First-principles data

With rev-vdW-DF2, we obtain for the (110) surface plane of TiWN (I4$_1$md, no. 109) (4.5 Å thick layer) (remark: doubtful: it includes the strain energy of another functional's geometry) a surface energy per unit area of 3.21 J m-2.
Calculations on the (110) surface plane of Hf$_5$C$_4$N (I4/m, no. 87) (10.3 Å thick layer) with N12 (remark: doubtful: it includes the strain energy of another functional's geometry) yield a surface energy per unit area of 2.96 J m-2.
Calculations on the (100) surface plane of MgCu$_2$GeSe$_4$ (I$\bar{4}$2m, no. 121) (14.3 Å thick layer) with DFT-LDA (remark: doubtful: it includes the strain energy of another functional's geometry) yield a surface energy per unit area of 0.88 J m-2.
Calculations on the (11$\bar{2}$0) surface plane of RuRh$_2$ (P$\bar{3}$m1, no. 164) (5.3 Å thick layer) with BLYP (remark: doubtful: it includes the strain energy of another functional's geometry) yield a surface energy per unit area of 1.98 J m-2.